Computed values

Within DFT-HSE06, the (110) surface of Pd5Ag4Zn (P4/mmm, no. 123) (6.0-Å-thick slab) (remark: doubtful: it includes the strain energy of another functional's geometry) is found to have a surface energy of 1.18 J/m².